DFT results

compound & space group & functional & remark & energy of mixing from CaPbS2 and BaPbS2 in the R-3m structure [meV/atom] \\
\hline
BaCa₂Pb₃S₆ (barium calcium lead sulfide) & C2/m & B1WC & doubtful: it includes the strain energy of another functional's geometry & 12.71 \\